Computed values

Formula	System	Method	Remark	Result
all-amorphous La₂O₃-on-HfO₂ stack	O atom (bonded to 3 La at 2.26 to 2.37 Å; 3.8 Å from the defect's centre; 6.2 Å into the amorphous La2O3 from the interface) at an O vacancy (charge +1; spin moment 1 μB; 3.5 Å into the amorphous La2O3 from the interface) in a stack	PBEsol ΔSCF on HSE06 geometries	atoms' shifts narrowly missed their lab check; one small model of the interface	initial-state part of the O 1s shift (relative to the same atom without the defect) 0.05 eV; final-state (screening) part of the O 1s shift (relative to the same atom without the defect) -0.04 eV
Cl loss from SiH₃Cl* to give SiH₃* and Cl* on the Si-terminated (110) facet of Mo₃Si already carrying 5.9 I adatoms per nm²	lateral cell area: 1.35 nm²	harmonic transition-state theory on optB88-vdW//rev-vdW-DF2	the same calculation in rev-vdW-DF2 missed its lab check on clean surfaces' barriers	log10 of the forward rate constant in s⁻¹ (200 °C) -5.3; log10 of the forward rate constant in s⁻¹ (300 °C) -2.6; log10 of the forward rate constant in s⁻¹ (400 °C) -0.7; log10 of the reaction probability per collision from the gas (300 °C, if the layer doesn't block it) -15.0
clean (101̄0) facet of GaN	ordered monolayer of the carboxylic acid C13H26O2 (R-COOH → RCOO* + H*, R = dodecyl, H* on a surface anion)	r2SCAN+rVV10 on rev-vdW-DF2 geometries	this kind of calculation missed its lab check	packing density with the lowest energy per molecule (out of 2.43, 3.04 and 4.06) 3.04 molecules/nm²
atomic F adsorbate on the Al-terminated Al₃Ti (110) facet	fluorine overlayer of 5.7 atoms/nm² (4 per cell), most loosely bound atom at its most stable binding site, others left adsorbed	rev-vdW-DF2	-	vibrational frequency of F in the fixed host (lowest of three modes) 193 cm⁻¹; vibrational frequency of F in the fixed host (middle of three modes) 277 cm⁻¹; vibrational frequency of F in the fixed host (highest of three modes) 392 cm⁻¹
amorphous Ga-Zn oxide (Ga:Zn = 1:5)	O atom (bonded to 4 Zn; 3.82 Å from the defect) at interstitial H (charge +1; as a hydroxyl; nearest metals Zn at 2.3 Å, Zn at 2.5 Å, Zn at 2.5 Å, Zn at 2.6 Å and Zn at 2.7 Å)	r²SCAN	such values missed their lab check; a learned potential made the glass; the sign means little, as η is near 1	quadrupole coupling C_Q of ¹⁷O -1.96 MHz; field-gradient asymmetry η 0.97
gas-phase proton-transfer reaction SnH₃Cl + H₂ → SnH₄ + HCl	-	transition-state theory with Eckart tunneling on PBE0-D3(BJ)//ωB97X-D3(BJ)	the same calculation in ωB97M-V missed its lab check on rates	log10 of the rate constant in cm³ molecule⁻¹ s⁻¹ (100 °C, high-pressure limit) -35.9; log10 of the rate constant in cm³ molecule⁻¹ s⁻¹ (200 °C, high-pressure limit) -30.8; log10 of the rate constant in cm³ molecule⁻¹ s⁻¹ (300 °C, high-pressure limit) -27.3; log10 of the rate constant in cm³ molecule⁻¹ s⁻¹ (400 °C, high-pressure limit) -24.9
bulk InSb (F-43m) in which 6.25% of the antimony sites are occupied by carbon (impurity density 9.0×10²⁰ cm⁻³)	periodic doping, neutral charge state, lattice vectors held at pristine r2SCAN+rVV10 values, SOC off	TASK on r2SCAN geometries	not checked against measurements	band velocity relative to the undoped band's (corrected for the array's band folding, at the Fermi surface) 0.94; spectral weight kept by the unfolded band (at the Fermi surface) 88 %; share of the band on C (at the Fermi surface) 1.4 %; share of the band on the replaced atom before doping (at the Fermi surface) 4.9 %
Nb on Ta's site in amorphous Ta75Si25	mean over sites	RPBE on r2SCAN geometries	not checked against measurements; a learned potential made the glass	substitution energy (against bulk Nb and bulk Ta) -0.03 eV